{"formula": "Au", "sg": "Fm-3m", "case": "jump of one solute Zr atom into a neighboring Au vacancy, 2.92 Å jump with fractional vector 0, 0.5, 0.5", "xc": "r2SCAN + a wind-force scattering model", "remark": "this method missed its lab check; may depend on the cell's size", "K (= Z*w·ρ, j ∥ jump direction, negative along the electron flow) [μΩ-cm]": -344}
{"formula": "CH2CO(ads) → CH2C(ads) + O(ads) on the Ir(111) surface", "xc": "rev-vdW-DF2", "remark": "not checked against measurements", "reaction energy with each species adsorbed separately [eV]": -0.23}
{"formula": "free-standing (101) slab of polar orthorhombic (Pca21) ZrO2 with 8 cation layers", "case": "polarization along c, HF adsorbed on both sides, 3 per side per 37 Å² surface cell", "xc": "PBEsol on r2SCAN+rVV10 geometries", "remark": "not checked against measurements", "bulk energy of the parent phase with respect to monoclinic P21/c bulk [meV per cation]": 52.3}
{"formula": "InGaZnO4 (amorphous, low density, 4.75 g/cm³)", "case": "O atom (bonded to 2 In and 2 Zn; 2.53 Å from the defect) at an O vacancy holding two H (charge +2; as one H on metal and a hydroxyl; the missing O was bonded to 2 In and 1 Ga; nearest metals Ga at 1.7 Å, In at 2.0 Å, In at 2.4 Å, Ga at 3.3 Å and Zn at 3.8 Å)", "xc": "HSE06 on r2SCAN geometries", "remark": "such values missed their lab check; a learned potential made the glass", "¹⁷O NMR quadrupolar coupling parameter C_Q [MHz]": 3.97}
{"formula": "C substituting for Se in free-standing monolayer 1T-ZrSe2", "xc": "dielectric-dependent range-separated hybrid r2SCAN", "ground-state charge for electron chemical potential at midgap [e]": -2, "maximum stable defect charge q_max [e]": 2, "most negative thermodynamically stable charge [e]": -2}
{"formula": "α-quartz silicon(IV) oxide", "case": "C_Si-H_i pair, charge 0, spin 1/2, about C1 symmetry, nucleus: H with 1 O at 0.96 Å, part of the defect, 2.52 Å from the atom with the most spin", "xc": "r2SCAN on HSE06 geometries", "remark": "this charge is never the stable one", "isotropic hyperfine constant a of the ¹H nucleus [MHz]": -0.09, "T(¹H) (A∥ = A_iso + 2T) [MHz]": 2.67, "integrated spin magnetization in the atom's Voronoi volume [electrons]": 0.006}
{"formula": "clean W(110) vs. a-Si3N4, σ(NH2) = 4.3 nm⁻², σ(NH) = 4.3 nm⁻²", "case": "initial uptake of bis(ethylbenzene)molybdenum after the inhibitor butanal (100 Pa; a full layer wherever it stays), at 10 Pa precursor", "xc": "transition-state theory on rev-vdW-DF2//r2SCAN+rVV10 (no better than guessing on published processes)", "remark": "this method missed its lab check on sticking probabilities; first steps on ideal surfaces, not a film's selectivity; one patch of a glass that a learned potential made; the slab has a lower form; this approach missed its lab check on selectivity; uptake on Si3N4 is rough; uptake on W(110) may be too high", "log10[uptake rate on W(110) / uptake rate on Si3N4] at 150 °C": -2.8, "log10[uptake rate on W(110) / uptake rate on Si3N4] at 250 °C": -2.3, "log10[uptake rate on W(110) / uptake rate on Si3N4] at 350 °C": -1.9}
{"formula": "amorphous In-Ga mixed oxide with a molar In-to-Ga ratio of 1:1", "case": "metal with a share of the trapped electrons at interstitial H (charge -1; with two electrons trapped on metals)", "xc": "LAK ΔSCF on r2SCAN geometries", "remark": "not checked against measurements; a learned potential made the glass; without the cell's charged background, about 0.2 eV higher per unit of positive charge; some sites may ionize in a larger cell; most sites include a lasting rearrangement of the glass; most sites are probably less stable than at charge +1", "Ga 2p XPS binding-energy shift from the element's average in the defect-free film (mean over 6 Ga-occupied sites) [eV]": -0.68, "lowest Ga 2p chemical shift from the mean gallium binding energy in the defect-free film (6 sites where the atom is gallium) [eV]": -1.29, "Ga 2p binding energy minus its mean over Ga atoms in the defect-free film, highest of 6 sites where the atom in question is Ga [eV]": -0.35}
{"formula": "GeSi3", "sg": "P-4m2", "case": "C_i, atomically ordered alloy", "xc": "G0W0 from r2SCAN + r2SCAN relaxation energies", "remark": "a lower state may be missing; not converged with the cell's size; not checked against measurements", "donor level (+1/0) above Ev [eV]": 0.26}
{"formula": "Co solute atom in the [001]-tilt Σ5 (310) symmetric grain boundary of bcc Nb", "case": "most energetically favourable interstice, solute density of one atom per 0.86 nm²", "xc": "r²SCAN", "remark": "this method missed its lab check; the two sides sheared, so it depends on the coverage", "segregation energy from substitutional solution in bulk niobium (negative when the solute is bound) [eV]": -0.89}
{"formula": "CH on Ni/Si-terminated NiSi(111) with 10.4 preadsorbed Si atoms per nm²", "case": "surface cell area 1.16 nm²", "xc": "rev-vdW-DF2", "remark": "this method missed its lab check on clean surfaces", "E_form using CH4 gas and H2 gas as references [eV]": 0.40, "adsorption energy difference from the bare surface (positive if weaker) [eV]": -0.54}
{"formula": "c-elemental silicon", "case": "Sb_Si-Cl_i pair, spin magnetic moments of 1 and 0 μB in charge states +1 and 0, respectively, metastable in charge state +1", "xc": "r2SCAN + one-dimensional multiphonon theory with HSE06 coupling", "remark": "it has rearranged away from the named sites; one charge is never the lowest (negative U); the pair isn't bound at some charges; from an extrapolated curve; such values missed their lab check badly, and real capture can be far faster", "hole capture cross section by direct multiphonon emission at 300 K for the defect in charge state 0 [cm²]": 3.9e-16}